r2SCAN run on SiC (P63mc), Mg on Si's site at the C core of the basal 30° Shockley partial, 4H polytype, Burgers vector 1/3⟨1-100⟩, line along ⟨11-20⟩, glide plane (0001), core structure: glide set, with its core atoms paired along the line, one defect per 12.3 Å of line finished: d_min(Mg–X) in bulk, X = any neighboring atom, charge state -2 = 2.08 Å, q_Löwdin(Mg), bulk, defect charge -2 = 1.58 e